| Formula | Symmetry | Case | Theory | Surface energy per unit area [J m-2] |
|---|---|---|---|---|
| Si4Y5 | Pnma, #62 | (100) facet | DFT (LDA) | 1.29 |
| LaAg3Sb2S6 | R3 | (10-14) surface | r2SCAN+rVV10 | 0.43 |